Computed values

| crystal | symmetry | method | n-type doping limit below G0W0's conduction-band bottom [eV] |
|---|---|---|---|
| alpha-strontium aluminate | - | r2SCAN for the defects, against the other code's G0W0 band edges | -0.07 |
| orthorhombic Al4BaCaO8 | Imm2, no. 44 | r2SCAN for the defects, against the other code's G0W0 band edges | 0.28 |